Simulation summary

## polar orthorhombic hafnium oxide (Pca2$_1$, no. 29), C$_{O}$–N$_{O}$ pair, q = +3, 3-coordinate O site, point group C1
HSE06 at r2SCAN's lattice results
remark: the structure may be metastable in r2SCAN
bond length r(C–N) in the defect centre: 1.276 Å

## adsorbate-free Ru(0001), C atom (bonded to N and 3 C) of intact adsorbed Ta(NtBu)(NEt2)3, surface coverage 0.63 nm⁻²
r2SCAN+rVV10 results
C–N bond length: 1.48 Å
d$_{min}$(C–C): 1.53 Å
longest C-C bond distance: 1.55 Å
Δz above the uppermost heavy atom of the adsorbate-free surface: 3.1 Å

## c-boron nitride, C$_{B}$–V$_{B}$ pair, q = 0, point group Cs
RPBE at r2SCAN's lattice results
defect bond length d_C-N (shortest): 1.410 Å